the reaction CCHC* → CHC* + C* on Ru(0001) precovered with 3.9 CN per nm² (lateral cell area: 1.02 nm²) was studied in harmonic transition-state theory on RPBE//rev-vdW-DF2, where its log10 of the reverse rate coefficient in s⁻¹ per surface site at 300 °C, for unit coverages of the reacting species equals 6.0.

Within harmonic transition-state theory on optB88-vdW//rev-vdW-DF2, the surface reaction MoF₆_ads → MoF₅_ads + F_ads on single-crystal Mo(321) (remark: the same calculation in rev-vdW-DF2 missed its lab check on barriers; it probably has a faster way to split; no saddle, as the path falls straight to the products; a reactant or product has no intact minimum; further bonds break past the saddle) is found to have a log10 of the reverse rate coefficient in s⁻¹ per surface site at 300 °C, for unit coverages of the reacting species of -8.0.